Computed values

| Compound | Space group | Case | Functional | Result |
|---|---|---|---|---|
| LaY2B6 | R-3m | +3% biaxial strain in the (0001) plane | r2SCAN | unit-cell parameter a 5.967 angstrom; c-axis length 11.73 angstrom; density ρ 5.253 g/cm3; average nearest-neighbour interatomic distance 2.109 angstrom; shortest bond length from Y to its first coordination sphere 2.753 angstrom; distance from yttrium to the furthest atom in its first coordination sphere 2.773 angstrom |
| Ru₇Rh | P-6m2, #187 | - | r2SCAN | unit-cell parameter a 2.706 angstrom; c-axis length 17.13 angstrom; density ρ 12.39 g/cm3; average nearest-neighbour interatomic distance 2.639 angstrom |